Computed values

Calculations on the cleavage of the Si–O bond of Si(OH)2F-OH by F⁻ in water (3 extra explicit H2O, [etchant] = 1 M, associative pathway) with ωB97M-V/C-PCM//B3LYP-D4 (remark: this method missed its lab check; the change with temperature is unreliable) yield a log10 of the per-bond transition state theory rate in s⁻¹ at 80 °C in 1 M etchant of 1.6.

Calculations on the aqueous cleavage of the Si-O bond of Si(OSi(OH)3)2(OH)-OSi(OH)3 (a cluster model of SiO2) by HF with H3O⁺ (1 M pre-complexed etchant, +3 explicit H2O, associative route) with ωB97M-V/C-PCM//B3LYP-D4 (remark: this method missed its lab check; the change with temperature is unreliable) yield a base-10 logarithm of the per-bond Eyring rate in s⁻¹ at 80 °C and a pre-associated etchant concentration of 1 mol L⁻¹ of 0.6.

Calculations on aqueous-phase HF2⁻ attack cleaving the Ge–N linkage of the Ge(OH)3-NH2 cluster representing an oxidized germanium nitride surface (3 extra explicit H2O, [etchant] = 1 M, associative pathway) with ωB97M-V/C-PCM//B3LYP-D4 (remark: this method missed its lab check; the change with temperature is unreliable) yield a log10 of the per-bond transition state theory rate in s⁻¹ at 80 °C in 1 M etchant of 5.9.

With r²SCAN-D4/SMD//B3LYP-D4, we obtain for the aqueous cleavage of the Ge-O bond of GeF3-OSiH3 (a cluster model of SiGe's oxide) by HF with H3O⁺ (3 further explicit waters, etchant at 1 mol/L, its parts already together, associative path) (remark: this method missed its lab check; the change with temperature is unreliable; rough, as its top isn't a saddle) a base-10 logarithm of the per-bond Eyring rate in s⁻¹ at 80 °C and a pre-associated etchant concentration of 1 mol L⁻¹ of 5.5.

With ωB97M-V/C-PCM//B3LYP-D4, we obtain for the aqueous cleavage of the Hf-O bond of Hf(OH)3-OTi(OH)3 (a cluster model of doped or mixed HfO2) by OH⁻ (hydrolysis in 1 M etchant with 3 extra explicit solvent waters) (remark: this method missed its lab check; the change with temperature is unreliable; the metal has fewer neighbors than in many solids, so may react far more easily than its film; the metal may hold too few waters; ωB97M-V's barriers on metals are below measured ones; forms with a further bridge, which can be much lower, were left out) a log10 of the per-bond transition state theory rate in s⁻¹ at 80 °C in 1 M etchant of 0.1.

With LC-ωPBE-D3(BJ)/SMD//B3LYP-D4, we obtain for the aqueous cleavage of the Sn-O bond of Sn(OH)3-OGa(OH)2(H2O) (a cluster model of an oxide of In, Ga, Zn or Sn, such as IGZO or ITO) by HF (3 further explicit waters, etchant at 1 mol/L, a path on which the metal first binds the new group) (remark: this method missed its lab check; the change with temperature is unreliable; the metal has fewer neighbors than in many solids, so may react far more easily than its film; the metal may hold too few waters; ωB97M-V's barriers on metals are below measured ones; forms with a further bridge, which can be much lower, were left out) a log10 of the per-bond transition state theory rate in s⁻¹ at 80 °C in 1 M etchant of 4.5.

Calculations on aqueous Ge-H bond breaking on germanium (Ge(GeH3)3-H cluster) with HF as the etching species (explicit solvation by 3 extra waters, 1 molar etchant, direct channel, not via an adduct) with ωB97M-V/C-PCM//B3LYP-D4 (remark: this method missed its lab check; the change with temperature is unreliable; ωB97M-V's barriers for Ge and SiGe are far above those from measured etch rates) yield a log10 of the per-bond transition state theory rate in s⁻¹ at 80 °C in 1 M etchant of -14.0.

Calculations on the aqueous oxidation of the Si-H bond of Si(OSiH3)3-H (a cluster model of silicon's native oxide) by ClO⁻ (reactants plus 3 explicit H2O, etchant conc. 1 M, multistep oxidative route) with PBE0-D3(BJ)/SMD//B3LYP-D4 (remark: this method missed its lab check; the change with temperature is unreliable) yield a log10 of the per-bond transition state theory rate in s⁻¹ at 80 °C in 1 M etchant of 2.5.

With r²SCAN-D4/SMD//B3LYP-D4, we obtain for the Si-Ge bond-breaking step in wet etching of SiGe (modeled by the SiH(GeH3)F-GeH3 cluster) by liquid water (model with 3 extra explicit waters, reacting associatively in pure water) (remark: this method missed its lab check; the change with temperature is unreliable; ωB97M-V's barriers for Ge and SiGe are far above those from measured etch rates) a log₁₀(k_TST/s⁻¹) per bond (pure H₂O, 80 °C) of 1.4 and a log₁₀(k_TST/s⁻¹) per bond (pure H₂O, 160 °C) of 2.1.

Calculations on Si-O cleavage by aqueous HO2⁻ (O-O bond preserved) in a Si(OH)2F-OSiH3 cluster representing SiO2 (3 extra explicit H2O, [etchant] = 1 M, associative pathway) with PBE0-D3(BJ)/SMD//B3LYP-D4 (remark: this method missed its lab check; the change with temperature is unreliable) yield a log10 of the per-bond transition state theory rate in s⁻¹ at 80 °C in 1 M etchant of 2.6.

Calculations on the aqueous cleavage of the Si-N bond of Si(NH2)3-NHSi(OH)3 (a cluster model of silicon nitride) by water (3 further explicit waters, in pure water, associative path) with LC-ωPBE-D3(BJ)/SMD//B3LYP-D4 (remark: this method missed its lab check; the change with temperature is unreliable; probably overstates the barrier, as another protonated group would leave first; ωB97M-V's Si-N barriers are far below those from measured etch rates) yield a log₁₀(k_TST/s⁻¹) per bond (pure H₂O, 80 °C) of 3.5 and a log₁₀(k_TST/s⁻¹) per bond (pure H₂O, 160 °C) of 4.7.

With r²SCAN-D4/SMD//B3LYP-D4, we obtain for the aqueous cleavage of the Si-Ge bond of SiH3-GeH3 (a cluster model of SiGe) by F⁻ (3 further explicit waters, etchant at 1 mol/L, associative path) (remark: this method missed its lab check; the change with temperature is unreliable; ωB97M-V's barriers for Ge and SiGe are far above those from measured etch rates) a log10 of the per-bond transition state theory rate in s⁻¹ at 80 °C in 1 M etchant of 1.6.

With ωB97M-V/C-PCM//B3LYP-D4, we obtain for the aqueous cleavage of the Si-F bond of Si(SiH3)3-F (a cluster model of silicon after a halogen's etch) by water (helped by NH4⁺) (3 further explicit waters, etchant at 1 mol/L, direct path with no adduct) (remark: this method missed its lab check; the change with temperature is unreliable) a log10 of the per-bond transition state theory rate in s⁻¹ at 80 °C in 1 M etchant of -3.1.

With ωB97M-V/C-PCM//B3LYP-D4, we obtain for the H3PO4-induced splitting of the Si–N bond in a water-solvated silicon nitride cluster (Si(NHSiH3)2(NH2)-NH2) (3 extra explicit H2O, [etchant] = 1 M, associative pathway) (remark: this method missed its lab check; the change with temperature is unreliable; ωB97M-V's Si-N barriers are far below those from measured etch rates) a log10 of the per-bond transition state theory rate in s⁻¹ at 80 °C in 1 M etchant of 7.3 and a log10 of the per-bond transition state theory rate in s⁻¹ at 160 °C in 1 M etchant of 6.3.

Calculations on the aqueous-phase hydrolysis of the Si-Ge linkage by H3O⁺ in the SiH2(GeH3)-GeH3 cluster representing SiGe (explicit solvation by 3 extra waters, 1 molar etchant, direct channel, not via an adduct) with r²SCAN-D4/SMD//B3LYP-D4 (remark: this method missed its lab check; the change with temperature is unreliable; probably too high, as the hydronium must stay beside the bond; ωB97M-V's barriers for Ge and SiGe are far above those from measured etch rates) yield a log10 of the per-bond transition state theory rate in s⁻¹ at 80 °C in 1 M etchant of -12.1 and a log10 of the per-bond transition state theory rate in s⁻¹ at 160 °C in 1 M etchant of -9.3.

Calculations on the aqueous cleavage of the Si-Ge bond of Si(OSiH3)3-GeH3 (a cluster model of SiGe under its native oxide) by HF2⁻ (3 further explicit waters, etchant at 1 mol/L, associative path) with r²SCAN-D4/SMD//B3LYP-D4 (remark: this method missed its lab check; the change with temperature is unreliable; B3LYP-D4 and ωB97M-V disagree, so the saddle may be misplaced; ωB97M-V's barriers for Ge and SiGe are far above those from measured etch rates) yield a log10 of the per-bond transition state theory rate in s⁻¹ at 80 °C in 1 M etchant of 2.9.

With ωB97M-V/C-PCM//B3LYP-D4, we obtain for the wet-chemical oxidation of the Ge-Ge bond in a Ge(GeH3)F2-GeH3 cluster representing germanium by aqueous PAA (peracetic acid) (reactants plus 3 explicit H2O, etchant conc. 1 M, multistep oxidative route) (remark: this method missed its lab check; the change with temperature is unreliable; ωB97M-V's barriers for Ge and SiGe are far above those from measured etch rates) a log10 of the per-bond transition state theory rate in s⁻¹ at 80 °C in 1 M etchant of -6.8.

With r²SCAN-D4/SMD//B3LYP-D4, we obtain for aqueous Si-C bond breaking with water as the reactant (Si(OH)3-CH2SiH3 cluster for SiC or SiCO) (1 further explicit water, in pure water, direct path with no adduct) (remark: this method missed its lab check; the change with temperature is unreliable) a log₁₀(k_TST/s⁻¹) per bond (pure H₂O, 80 °C) of -14.9 and a log₁₀(k_TST/s⁻¹) per bond (pure H₂O, 160 °C) of -11.1.

Calculations on the reaction SiH(OH)2-SiH3 + OH⁻ (Si-Si cleavage, aqueous, Si cluster model) (3 extra explicit H2O, [etchant] = 1 M, associative pathway) with PBE0-D3(BJ)/SMD//B3LYP-D4 (remark: this method missed its lab check; the change with temperature is unreliable) yield a log10 of the per-bond transition state theory rate in s⁻¹ at 80 °C in 1 M etchant of 6.0.

With LC-ωPBE-D3(BJ)/SMD//B3LYP-D4, we obtain for the aqueous cleavage of the Si-O bond of Si(OH)3-OSn(OH)3 (a cluster model of a silicate of Sn) by water (3 further explicit waters, in pure water, associative path) (remark: this method missed its lab check; the change with temperature is unreliable; the metal has fewer neighbors than in many solids, so may react far more easily than its film; the metal may hold too few waters; forms with a further bridge, which can be much lower, were left out) a log₁₀(k_TST/s⁻¹) per bond (pure H₂O, 80 °C) of 3.4 and a log₁₀(k_TST/s⁻¹) per bond (pure H₂O, 160 °C) of 5.0.

Calculations on the reaction of the HF2⁻ anion with Ge(SiH3)2(OH)–SiH3 (model compound for SiGe) that cleaves the Ge–Si linkage in water (explicit solvation by 3 extra waters, 1 molar etchant, direct channel, not via an adduct) with ωB97M-V/C-PCM//B3LYP-D4 (remark: this method missed its lab check; the change with temperature is unreliable; a structure keeps a stray imaginary mode; ωB97M-V's barriers for Ge and SiGe are far above those from measured etch rates) yield a log10 of the per-bond transition state theory rate in s⁻¹ at 80 °C in 1 M etchant of -12.1.

Calculations on the aqueous oxidation of the Si-Ge bond of SiH3-GeH3 (a cluster model of SiGe) by peracetic acid (3 further explicit waters, etchant at 1 mol/L, one-step oxidation) with ωB97M-V/C-PCM//B3LYP-D4 (remark: this method missed its lab check; the change with temperature is unreliable; ωB97M-V's barriers for Ge and SiGe are far above those from measured etch rates) yield a log10 of the per-bond transition state theory rate in s⁻¹ at 80 °C in 1 M etchant of -7.7.

Calculations on the aqueous reaction of NH3 with Ti(OH)3-NHTi(OH)3 (a model cluster for the oxidised surface of titanium nitride) that breaks the Ti–N bond (3 additional explicit water molecules, 1 M etchant, pathway in which the metal first binds the incoming group) with LC-ωPBE-D3(BJ)/SMD//B3LYP-D4 (remark: this method missed its lab check; the change with temperature is unreliable; the metal has fewer neighbors than in many solids, so may react far more easily than its film; the metal may hold too few waters; ωB97M-V's barriers on metals are below measured ones; forms with a further bridge, which can be much lower, were left out) yield a log10 of the per-bond transition state theory rate in s⁻¹ at 80 °C in 1 M etchant of 5.8.

Calculations on the acid hydrolysis of the Si–Si bond in the silicon cluster model SiH2(SiH3)-SiH3 by H3O⁺ in aqueous solution (explicit solvation by 3 extra waters, 1 molar etchant, direct channel, not via an adduct) with r²SCAN-D4/SMD//B3LYP-D4 (remark: this method missed its lab check; the change with temperature is unreliable; probably too high, as the hydronium must stay beside the bond) yield a log10 of the per-bond transition state theory rate in s⁻¹ at 80 °C in 1 M etchant of -13.6 and a log10 of the per-bond transition state theory rate in s⁻¹ at 160 °C in 1 M etchant of -10.5.